Simulation summary

WTiZrHfS8 in P2/m, #10
functional: r2SCAN+rVV10
average W-site bond length (6 nearest neighbors): 2.451 Å